Calculated properties

At the r2SCAN on r2SCAN+rVV10 geometries level, reacted GeH4 (split into GeH3 (on N) and H (on Ga)) on clean (10-10)-oriented GaN surface (1.01 nm⁻² coverage) (remark: other products may be lower) shows a ΔVL on adsorption with respect to the adsorbate-free substrate of -0.28 eV.
At the r2SCAN on r2SCAN+rVV10 geometries level, reacted CH2 (turned into C2H5 (with CH3 from the slab, on Si)) on α-cristobalite SiO2(101) surface with 2.4 OSi(CH3)3 and 2.4 OH groups per nm² (0.61 nm⁻² coverage) (remark: one of several forms of this termination; other products may be lower) shows a ΔVL on adsorption with respect to the adsorbate-free substrate of 0.01 eV.
According to r2SCAN on r2SCAN+rVV10 geometries, reacted B2H6 (rearranged) on surface-hydroxylated m-HfO2(001) (7.6 OH_br/nm²) (0.95 nm⁻² coverage) (remark: other products may be lower) has a ΔVL on adsorption with respect to the adsorbate-free substrate of 0.50 eV.
At the r2SCAN on r2SCAN+rVV10 geometries level, reacted XeF2 (split into Xe (with no bond to the surface) and 2 × F (on Ge)) on H-terminated Ge(100)-(2×1) (one H per dimer atom) (0.78 nm⁻² coverage) (remark: other products may be lower) shows a ΔVL on adsorption with respect to the adsorbate-free substrate of 0.10 eV.
According to r2SCAN on r2SCAN+rVV10 geometries, intact adsorbed SiH2 on bare α-Al2O3(0001) (coverage 0.73 per nm²) (remark: at best metastable, as a reacted form is lower) has a ΔVL on adsorption with respect to the adsorbate-free substrate of 0.14 eV.
According to r2SCAN on r2SCAN+rVV10 geometries, reacted C2H4 (inserted into a surface Si-Si bond) on Si(100)-(2×1), with one NH2 and one H on each dimer, and every NH2 on the same side of the row (coverage 0.85 per nm²) (remark: other products may be lower) has a ΔVL on adsorption with respect to the adsorbate-free substrate of -0.24 eV.
At the r2SCAN on r2SCAN+rVV10 geometries level, intact adsorbed MoO2Cl2 on C-type (bixbyite) In2O3(111) without adsorbates (0.56 nm⁻² coverage) (remark: at best metastable, as a reacted form is lower) shows a ΔVL on adsorption with respect to the adsorbate-free substrate of 0.43 eV.
At the r2SCAN on r2SCAN+rVV10 geometries level, intact adsorbed MeOH on clean β-Ga2O3(010) surface (0.73 nm⁻² coverage) (remark: the surface is metastable, as it has a lower form) shows a ΔVL on adsorption with respect to the adsorbate-free substrate of -0.56 eV.